Simulation summary

| crystal | case | functional | remark | d33 [pm/V] | d31 [pm/V] | d15 [pm/V] | effective piezoelectric coefficient d33,f of a clamped film along c [pm/V] |
|---|---|---|---|---|---|---|---|
| wurtzite AlN with 33.3% Ca and 16.7% V on the cation sublattice | zero stress, single Al24Ca16V8N48 SQS, monodomain state | r²SCAN | the same calculation in r2SCAN+rVV10 missed its lab check | 8.9 | -6.4 | -8.4 | 3.53 |
| wurtzite AlN with Si on 12.5% of the cation sites and compensating vacancies on 4.17% of the cation sites | stress-free, one quasi-random Al40Si6N48 cell, single domain | r²SCAN | the same calculation in r2SCAN+rVV10 missed its lab check | 5.1 | -2.0 | -2.5 | 3.99 |
| wurtzite AlN with Sr on 4.17% of the cation sites and Hf on 4.17% of the cation sites | stress-free, one quasi-random Al44Sr2Hf2N48 cell, single domain | HSE | the same calculation in r2SCAN+rVV10 missed its lab check | 7.3 | -2.9 | -3.3 | 5.27 |
| wurtzite AlN with 25% Zn and 25% Hf on the cation sublattice | zero stress, single Al24Zn12Hf12N48 SQS, monodomain state | GGA-PBEsol | the same calculation in r2SCAN+rVV10 missed its lab check | 32.8 | -11.4 | -3.6 | 17.10 |